DFT results

## orthorhombic Al3NbC4 (Cmmm)
PET-OMat-S (machine-learned potential) results
remark: without LO-TO splitting
highest zone-center phonon: 747 cm⁻¹

## SiGe (P1), at 10 GPa
SevenNet-0 (machine-learned potential) results
remark: doubtful
volume: 18.2 Å³ per atom

## B1 LaTe
r2SCAN+rVV10 results
remark: doubtful: it includes the strain energy of another functional's geometry
formation energy: -1.85 eV per atom
experiment: formation enthalpy -279.2 kJ/mol (298 K, Knudsen effusion mass spectrometry)

## CoCuIn2 (P-6m2)
SCAN results
magnetic moment: 0.34 μB per atom